{"compound": "LiGaS2", "space_group": "Pmn21", "system": "(1 0 0) slab, 17.1 Å film", "method": "DFT (LDA)", "electron affinity [eV]": 4.0}
{"compound": "B3 AlAs", "system": "(1 1 0) slab, 12.2 Å film", "method": "vdW-DF-C09", "electron affinity [eV]": 4.2, "lab value": "AlAs (F-43m): electron affinity 3.5 eV (300 K)"}
{"compound": "Na3LiS4", "space_group": "P-6m2", "system": "(11-20) surface, 8.6 Å film", "method": "DFT-PBEsol", "electron affinity [eV]": 2.9}
{"compound": "vacancy-ordered double perovskite Cs2SnI6", "system": "(1 1 1) slab, 13.9 Å film", "method": "DFT-PBE", "electron affinity [eV]": 5.2}
{"compound": "scotlandite (PbSO3)", "system": "(0 1 0) slab, 8.1 Å film", "method": "HSE06@PBE", "electron affinity [eV]": 3.1}
{"compound": "Na2Te", "space_group": "Fm-3m", "system": "(1 1 0) slab, 12.9 Å film", "method": "DFT-PBE", "electron affinity [eV]": 2.7}
{"compound": "KYF4", "system": "(11-20) film, about 8 Å thick (on the ordered crystal's own axes)", "method": "HSE06@PBE", "electron affinity [eV]": 1.0}
{"compound": "CaF2", "system": "(111) surface slab, about 9 Å thick", "method": "DFT (r2SCAN)", "electron affinity [eV]": 1.0}